DFT results

LAK + Landauer transport predicts that the Σ73 (661)[1-10] symmetric tilt grain boundary in fcc Cu (remark: the same calculation in r2SCAN missed its lab check; may include another fault beside the boundary) has a resistance–area product (RA) of 0.165 fΩ m², an average electron reflection coefficient of 16.1 % and a G/A (Landauer) of 0.9776 ×10¹⁵ S/m². r2SCAN + Landauer transport gives the fcc Cu(111) / 7 atomic planes of N-terminated rock-salt TiN(111) / hcp Ru(0001) junction (stack listed bottom to top, 13:9:12 surface unit cells, maximum strain 2.5%, twist between close-packed rows of successive crystals 14° then 30°) (remark: this method missed its lab check on sharp joins of pure metals; an idealized interface) a resistance–area product (RA) of 3.05 fΩ m², an electron reflection coefficient R (mean), bottom Cu side incidence of 76.3 %, a mean reflection coefficient for electrons arriving from the top Ru layer of 84.8 % and a G/A (Landauer) of 0.2641 ×10¹⁵ S/m². r2SCAN + Landauer transport gives the W/H/W sandwich with bcc (110) leads and an H coverage of 3.5 atoms/nm² (lower layer first, close-packed rows parallel) (remark: this method missed its lab check on sharp joins of pure metals; an idealized interface) a resistance–area product (RA) of 0.193 fΩ m², an average electron reflection coefficient of 13.4 % and a G/A (Landauer) of 0.6953 ×10¹⁵ S/m². LAK + Landauer transport gives the Al-rich antiphase boundary on (1 1 1) with displacement vector 1/2[1 0 0] in fluorite AuAl2 (remark: the same calculation in r2SCAN missed its lab check on pure metals' clean boundaries) a resistance–area product (RA) of 0.612 fΩ m², an average electron reflection coefficient of 31.6 % and a G/A (Landauer) of 0.5162 ×10¹⁵ S/m².